Simulation summary

[r2SCAN+D4] rock-salt TmAs (space group Fm-3m): E_f = -1.79 eV per atom [observed: formation enthalpy = -72.8 kcal/mol (NaCl structure)]